Relaxed structures from a DFT study of interstitial O near the interface of amorphous Al2O3 on amorphous InGaZnO4

They can include metastable forms and reference structures, such as a clean host or a free molecule. Learned potentials proposed many of the starting structures, and made any amorphous part.

A periodic cell (Al104Ga40In40O317Zn40, charge -1, net moment 1 μB), relaxed in HSE06:
541
Lattice="11 11 0 -11 11 0 0 0 25.6374" pbc="T T T"
O 7.553 9.438 0.218
O -3.431 9.457 0.204
O 0.24 9.882 0.238
Ga -2.688 14.735 0.292
O 0.232 20.89 0.253
Ga -2.742 3.77 0.377
In 2.561 3.93 0.495
In 2.582 14.951 0.5
Zn -4.113 11.203 0.643
Zn -7.488 11.53 0.648
O -5.298 7.231 0.663
O 5.684 7.177 0.676
Zn 6.88 11.198 0.652
Zn 3.508 11.519 0.679
In -7.424 7.535 1.043
In -1.616 9.042 1.037
Ga -5.319 5.344 1.072
In -0.07 6.102 1.117
In 3.548 7.489 1.112
O 1.349 7.682 1.146
Ga -5.327 16.29 1.074
O -2.008 16.312 1.063
In -0.045 17.119 1.125
O 1.381 18.696 1.091
In -1.62 20.049 1.056
O -2.033 5.326 1.153
O -5.18 14.203 1.176
O 5.837 14.186 1.18
O 3.82 5.37 1.306
O 3.831 16.413 1.278
O -1.95 2.668 1.647
Zn -0.037 2.868 1.645
O -7.683 9.803 1.582
O 3.319 9.781 1.6
O -7.964 13.182 1.633
O 3.046 13.195 1.64
O -1.918 13.676 1.612
Zn -0.006 13.864 1.6
O 0.363 0.934 1.75
O 0.382 11.935 1.71
Zn -9.558 9.615 1.83
Zn 1.44 9.626 1.823
O 0.911 4.469 2.173
O 0.924 15.456 2.173
O -5.197 11.266 2.324
O 5.791 11.259 2.327
O -1.341 7.537 2.533
O -2.199 10.541 2.485
O 8.793 10.522 2.515
O -1.353 18.508 2.519
Ga -5.193 13.085 2.566
Ga 5.809 13.076 2.575
O -4.631 5.563 2.865
O -4.614 16.552 2.86
Zn -2.557 16.769 2.91
Zn -2.55 5.822 2.993
O -6.715 7.704 3.064
O 4.294 7.684 3.099
Ga -0.635 11.277 3.076
Ga 10.355 11.26 3.11
Ga -8.159 13.005 3.435
Ga 2.851 13.013 3.44
O 0.416 9.723 3.501
In -6.732 9.872 3.46
In 4.275 9.867 3.469
Zn -2.144 13.845 3.522
O 0.404 20.695 3.499
Zn -2.162 2.84 3.554
O 1.091 6.712 3.74
O 1.069 17.701 3.69
O -3.835 13.036 3.81
O 7.152 13.019 3.837
Ga -0.235 7.97 3.946
O -6.4 13.65 3.876
O 4.605 13.654 3.887
Ga 1.361 4.868 3.958
Zn -5.995 15.658 3.979
Zn 5.008 15.657 3.985
Ga 1.358 15.861 3.957
Ga -0.262 18.945 3.952
In -3.615 10.891 4.129
O -8.098 11.335 4.14
O 2.916 11.343 4.134
In 7.388 10.888 4.171
O 1.627 2.999 4.343
O -1.687 4.524 4.295
Zn 2.903 7.105 4.326
In -4.991 7.323 4.279
In 6.025 7.318 4.297
O -1.703 15.546 4.258
Zn 2.884 18.105 4.257
O -4.977 9.377 4.409
O 6.028 9.376 4.423
O 1.646 13.998 4.369
O -0.897 1.429 4.506
O -0.882 12.445 4.476
O 3.222 5.161 4.565
O 3.218 16.17 4.555
O -3.102 6.892 4.993
Zn -9.396 10.155 5.039
Zn 1.618 10.178 5.034
O -3.109 17.91 5.044
O -8.03 8.812 5.13
O 2.989 8.838 5.145
O -2.25 10.072 5.512
Ga -5.287 13.396 5.5
Ga 5.711 13.39 5.515
O -4.815 15.197 5.524
O 6.18 15.193 5.535
O 8.752 10.069 5.551
Zn 0.121 2.958 5.663
O -0.366 8.116 5.74
Zn 0.133 13.961 5.679
O -0.374 19.098 5.742
O 0.867 4.907 5.891
O -4.425 11.864 5.932
O 0.864 15.913 5.878
In -2.754 5.005 5.971
O 6.586 11.872 5.976
In -2.748 16.009 5.959
O -5.939 6.832 6.119
O 5.049 6.843 6.13
In 2.791 4.034 6.373
In 2.797 15.037 6.367
In -1.224 11.543 6.49
In 9.782 11.535 6.534
In -2.335 8.232 6.572
O -6.854 13.326 6.573
O 4.14 13.32 6.589
In -2.337 19.23 6.607
Zn 0.296 6.551 6.713
O -10.175 10.726 6.731
O 0.838 10.755 6.726
Zn 0.291 17.541 6.727
In -7.12 8.295 6.931
O -1.263 2.601 7.047
In 3.9 8.325 6.952
O -1.271 13.608 7.024
Zn -8.24 11.937 7.091
Zn 2.744 11.944 7.126
O 1.497 2.522 7.165
O 1.497 13.552 7.198
O -6.839 10.394 7.282
O 4.174 10.411 7.327
Zn -5.364 5.402 7.393
O -1.6 6.312 7.36
Zn -5.36 16.411 7.394
O -1.593 17.307 7.379
O 1.755 7.717 7.604
O 1.74 18.692 7.62
In -4.612 10.824 7.671
In 6.387 10.841 7.723
O -3.562 4.442 7.801
O -3.933 8.816 7.808
O 7.062 8.83 7.842
O -3.562 15.453 7.794
Ga 0.833 9.323 7.917
Ga 0.828 20.304 7.932
O 3.998 4.503 7.987
O 3.989 15.499 7.998
O -2.548 11.432 8.157
O 8.454 11.43 8.205
In -2.896 13.575 8.509
In 8.102 13.572 8.528
Ga -6.569 13.732 8.542
O -0.858 9.073 8.624
O -4.901 12.906 8.634
Ga 4.416 13.73 8.562
O 6.092 12.915 8.675
O -0.854 20.057 8.664
In 0.266 3.032 8.798
In 0.27 14.047 8.828
Zn -2.428 5.53 9.013
O -6.786 8.337 9.021
Zn -2.43 16.529 9.023
O 4.219 8.354 9.051
O -7.647 12.181 9.092
O 3.338 12.189 9.12
Ga -7.098 10.231 9.174
Ga 3.899 10.247 9.223
O -5.076 6.121 9.275
O 5.921 6.131 9.285
O -9.005 9.777 9.345
O 1.984 9.79 9.354
O -0.025 1.107 9.536
O -0.023 12.119 9.549
O -1.53 3.818 9.625
Zn 2.272 7.628 9.572
O -1.536 14.813 9.63
Zn 2.271 18.596 9.585
In -4.69 8.148 9.651
In 6.312 8.154 9.675
O -5.291 10.41 9.772
O 5.702 10.432 9.839
O 1.715 3.908 9.969
In -1.624 10.959 10.002
O 1.681 14.926 10.042
Ga -1.003 7.93 10.129
In 9.378 10.972 10.064
Zn -9.316 11.529 10.104
Zn 1.675 11.536 10.149
O -2.655 7.071 10.215
O -2.655 18.074 10.238
Ga -0.995 18.928 10.174
O 0.499 6.946 10.345
Ga 4.716 5.311 10.386
O 4.53 14.447 10.379
O -6.456 14.453 10.356
Ga 4.725 16.304 10.386
O 0.505 17.947 10.425
Zn -4.856 12.269 10.544
Zn 6.138 12.321 10.599
O -2.904 12.54 10.58
O 8.099 12.56 10.617
O 3.228 6.455 10.772
O 3.241 17.436 10.767
Ga 2.892 3.026 11.164
Ga 2.884 14.053 11.215
O -1.238 9.394 11.291
O -1.246 20.389 11.345
In 1.248 5.364 11.545
In 1.212 16.35 11.645
In -1.761 2.914 11.725
O -8.784 12.414 11.682
O 2.188 12.446 11.721
In -1.783 13.875 11.731
O -5.098 8.506 11.907
O 5.924 8.499 11.95
O -7.609 9.356 11.864
O 3.426 9.408 11.857
O -5.529 5.944 12.032
O 5.448 5.96 12.038
Zn -3.436 6.29 11.983
Ga -6.752 7.529 11.982
Ga 4.242 7.554 11.993
Zn -3.441 17.297 11.982
O 0.023 3.72 12.196
O -5.759 12.254 12.218
O 5.283 12.284 12.304
O -0.035 14.714 12.287
O -2.896 4.523 12.392
Zn -6.014 10.36 12.4
Zn 5.041 10.38 12.403
O -2.886 15.534 12.378
O 2.871 4.266 12.484
O 2.879 15.29 12.542
O -0.834 1.103 12.734
O -0.869 12.118 12.765
Ga 0.996 1.253 13.03
Ga -1.19 8.949 13.098
Ga 0.948 12.305 13.064
O -2.704 7.795 13.166
O -2.684 18.762 13.236
Ga -1.189 19.942 13.153
Ga -8.695 9.086 13.349
Ga 2.318 9.164 13.34
Zn 4.333 4.941 13.445
O 0.582 8.325 13.37
O 3.299 7.402 13.533
Zn 4.385 15.959 13.479
O 3.303 18.319 13.518
O 0.556 19.276 13.451
O 0.696 5.662 13.579
Ga -4.312 8.466 13.739
Ga -5.078 13.072 13.68
O 0.588 16.637 13.67
Ga 6.699 8.443 13.772
Ga 5.95 13.109 13.776
O -3.228 13.21 13.755
O 7.81 13.211 13.837
O -9.445 10.741 13.906
O 1.556 10.796 13.923
Al 0.185 4.033 13.977
O -4.742 10.23 14.021
O 6.303 10.209 14.045
O -5.131 14.883 14.026
Al -3.239 15.074 14.042
Al -3.16 4.089 14.094
O 5.919 14.906 14.114
Al 0.073 15.017 14.089
O 1.077 2.529 14.288
O 1.021 13.548 14.358
Al 0.678 7.025 14.604
O 9.497 9.948 14.642
O -1.507 9.984 14.561
O -1.431 3.901 14.711
In 9.383 12.099 14.732
Al 0.664 17.993 14.696
In -1.712 12.096 14.77
O -1.566 14.833 14.833
O -3.519 16.591 15.017
O -3.464 5.574 15.085
O -7.868 9.215 15.097
O 3.117 9.274 15.123
O 5.742 7.59 15.199
O -5.262 7.675 15.159
Al -7.271 7.495 15.331
O -5.701 12.455 15.345
O 4.112 5.724 15.374
Al 3.648 7.553 15.369
O 5.305 12.443 15.443
O 4.196 16.684 15.413
O -0.811 7.323 15.464
Al -9.018 10.432 15.648
Al -4.825 10.937 15.636
Al 6.244 10.947 15.642
O -0.787 18.256 15.648
O 1.975 6.813 15.746
Al 1.945 10.471 15.664
O 2.022 17.767 15.745
Al -5.173 16.628 15.775
O 3.098 3.429 15.851
Al -5.09 5.508 15.9
O 3.042 14.392 15.886
Al 1.455 2.534 16.05
O 0.737 4.288 15.983
Al -1.167 9.012 16.014
Al -2.354 17.494 16.047
Al 2.449 5.078 16.1
Al -2.324 6.528 16.093
Al 1.368 13.522 16.125
O 0.65 15.283 16.106
Al 2.475 16.052 16.116
Al -1.175 19.984 16.134
O -3.199 11.343 16.194
O 7.862 11.354 16.214
O -8.72 12.001 16.292
O -0.431 1.916 16.415
O 8.164 8.226 16.392
O -2.793 8.294 16.362
O 0.472 9.686 16.361
O 2.239 12.006 16.38
O -0.505 12.89 16.423
Al -6.405 13.739 16.414
O 0.498 20.657 16.353
Al -1.039 3.783 16.545
Al 4.479 13.659 16.535
O 5.571 9.698 16.667
Al -1.201 14.582 16.66
O -5.259 15.068 16.75
O -5.47 9.768 16.767
O -2.686 3.058 16.869
Al 6.464 8.13 16.915
Al -4.491 8.219 16.876
O 5.652 14.989 16.885
O -1.655 5.377 17.207
O -2.949 13.822 17.225
O -2.088 16.154 17.192
O -4.359 6.442 17.292
O -7.043 7.674 17.3
O 3.966 7.752 17.336
O -4.38 17.316 17.34
Al 8.198 12.425 17.53
Al -3.74 15.335 17.605
O -8.249 10.155 17.678
Al -6.779 9.309 17.845
O 2.727 10.162 17.809
Al -3.137 12.164 17.756
O 2.413 5.254 17.873
O -6.696 12.92 17.93
Al 7.032 14.674 17.897
O 2.489 16.225 17.883
O 1.577 2.582 18.04
Al 4.283 9.429 17.971
Al 0.96 9.584 18.08
Al -8.349 12.045 18.132
O 4.124 12.95 18.122
O 1.459 13.589 18.089
Al 1.007 20.575 18.053
Al 2.716 6.922 18.34
Al 2.516 12.028 18.268
Al 2.726 17.892 18.333
O -0.59 3.565 18.446
O 6.807 12.993 18.414
O 1.284 7.911 18.509
O -0.848 9.133 18.543
O 5.528 10.771 18.501
O -0.735 14.534 18.496
O -0.859 20.104 18.471
Al -0.057 1.814 18.582
O -4.533 11.528 18.646
Al 1.116 15.319 18.648
O 1.344 18.947 18.572
O 6.564 8.369 18.711
O -4.321 8.478 18.689
O 9.365 11.848 18.681
Al -0.182 12.822 18.703
Al 1.166 4.283 18.756
O -10.12 11.191 18.786
O 0.756 11.213 18.793
O -1.737 11.859 18.76
O 0.077 16.759 18.911
Al -3.833 6.72 19.04
Al -1.575 5.065 19.093
O -3.556 4.721 19.231
Al -1.583 16.057 19.206
Al -3.87 17.702 19.154
O -2.09 6.84 19.288
Al -0.376 7.504 19.27
Al 5.373 12.594 19.338
O -3.578 15.741 19.326
O -2.121 17.844 19.318
Al -0.355 18.449 19.263
O 0.187 5.744 19.362
Al -5.893 12.49 19.477
O -6.466 9.348 19.636
Al 9.41 10.319 19.575
Al -1.511 10.352 19.652
O 4.369 9.155 19.834
Al -4.619 9.945 19.777
O 3.398 6.632 19.949
Al 6.208 9.727 19.883
O -7.666 11.87 19.88
O 3.462 17.739 19.942
O 2.849 11.803 20.113
O -5.032 6.373 20.339
O 0.409 1.873 20.384
O 1.912 4.06 20.4
O 5.896 6.336 20.399
O 7.886 10.129 20.376
O 1.864 15.252 20.351
O -3.009 10.157 20.485
O 0.362 12.95 20.467
O -5.051 13.796 20.47
O 5.916 13.878 20.605
Al -6.141 7.758 20.719
Al -10.079 11.169 20.663
Al 1.045 11.236 20.685
O 5.561 11.407 20.698
O -1.404 4.659 20.847
Al 4.715 7.638 20.821
O -8.971 9.747 20.838
Al -4.901 15.593 20.83
O 1.941 9.613 20.886
Al 3.568 10.4 20.93
Al -7.269 10.452 20.935
O -5.438 11.343 20.886
O -1.278 15.719 20.936
Al 6.154 15.66 20.88
O -0.082 7.668 21.012
O 10.362 10.372 21.027
O 0.054 18.497 20.992
Al 2.853 5.395 21.065
O -0.567 10.477 21.078
Al 2.928 16.489 21.062
Al -0.155 5.892 21.435
Al 1.182 2.896 21.528
O 6.16 8.723 21.486
O -4.806 8.782 21.451
Al 1.294 13.986 21.469
O 4.317 4.563 21.697
O 4.346 15.644 21.723
Al 1.54 8.106 21.797
Al -4.422 12.649 21.815
Al 0.018 16.784 21.785
Al 1.628 19.171 21.757
Al 6.572 12.691 21.86
O 1.587 6.188 22.002
O -7.392 8.24 21.988
O 3.492 8.032 22.098
Al -3.404 9.615 22.112
Al 7.568 9.615 22.071
O 1.781 17.306 22.13
O -2.765 13.341 22.248
O 8.252 13.315 22.317
O -3.839 15.826 22.323
Al -2.038 4.159 22.401
O -3.791 4.83 22.36
Al -2.145 15.181 22.387
O -10.05 11.472 22.475
O 1.02 11.459 22.526
O 2.676 13.479 22.544
O 0.072 3.642 22.63
O -8.401 13.464 22.591
O 0.414 14.983 22.614
O -7.173 10.934 22.743
O 3.854 10.884 22.7
Al -0.384 10.248 22.83
Al -0.438 21.252 22.832
O 9.019 9.083 22.948
O 6.883 11.064 22.909
Al -6.905 14.333 22.943
Al 4.133 14.382 22.942
O -1.214 5.932 22.954
O -1.946 9.08 22.971
O -4.01 11.106 22.997
O -5.435 13.355 23.129
O -1.24 16.945 23.073
O 5.575 13.377 23.177
O 0.723 8.831 23.306
Al -8.591 11.818 23.296
Al 2.478 11.849 23.291
O 0.728 19.879 23.258
Al -6.85 7.934 23.616
Al -4.383 5.756 23.742
O 5.029 6.404 23.69
O -5.915 6.499 23.661
Al -1.684 7.445 23.691
Al 4.104 7.842 23.697
Al 5.303 10.775 23.715
Al -5.666 10.854 23.7
Al -4.418 16.732 23.734
Al -1.741 18.468 23.739
Al -2.32 12.695 23.853
Al 8.717 12.768 23.939
O -3.375 7.159 24.193
O -5.641 9.153 24.227
O -1.011 11.523 24.165
O 9.978 11.522 24.188
O -1.693 14.525 24.193
O -3.429 18.151 24.191
O -1.755 3.559 24.338
Al 0.052 3.86 24.335
O 5.316 9.085 24.257
Al 0.101 14.899 24.307
O -6.945 14.461 24.705
O 4.057 14.472 24.713
O 2.817 19.068 24.738
O 2.793 8 24.818
O -8.909 11.478 24.949
O 2.135 11.496 24.947
Al 1.008 8.368 25.026
Al -5.299 13.625 25.029
Al 5.679 13.583 25.046
Al 1.022 19.403 24.991
O -4.299 15.593 25.124
O -4.307 4.649 25.169
O 0.985 5.075 25.175
O -0.744 7.612 25.208
Al -4.447 8.21 25.15
Al 6.528 8.187 25.192
O -5.829 11.797 25.216
O 5.144 11.754 25.205
O -3.511 12.941 25.172
O 7.46 12.886 25.2
O 0.995 16.101 25.207
O -0.751 18.662 25.204
O 0.569 13.541 25.318
O 0.549 2.531 25.374
Al 0.401 0.712 25.517
Al 0.422 11.714 25.468
